First-principles data

* fluorinated monoclinic HfO2(-111), with 18.3 F per nm², surface Hf atom (bonded to 4 F and 4 O; 2.2 Å below the adsorbate-free surface's top heavy atom) beside intact adsorbed MeSH, coverage 0.76 per nm²: PBEsol ΔSCF on r2SCAN+rVV10 geometries (remark: its lab check passed, but had no case like this; the surface is metastable, as it has a lower form; its calibration, in a metal, may not carry over; a bond of the surface opens; less sure for a transition metal in a compound) Hf 4f7/2 core-level binding energy (CLBE, from the surface's pre-adsorption vacuum level, aligned to one measured peak) 24.23 eV